Calculated properties

With v2-sregTM, we obtain for TlFeSe$_{2}$ (No. 12) (uniaxial strain ε = -2% along [010]) (remark: not the ground state; doubtful) a density of states within about 0.2 eV of the Fermi level of 0.730 states/eV per atom.